Simulation summary

YHOSe (space group P2_1/m, No. 11), (100)-oriented surface, 20.6 Å thick layer
functional: HISS
calculated energy band gap: 3.5 eV

Zr2Sn3Se10 (space group C2/m, No. 12), isolated sheet, 1 ML
functional: HSE06+D3
calculated energy band gap: 1.3 eV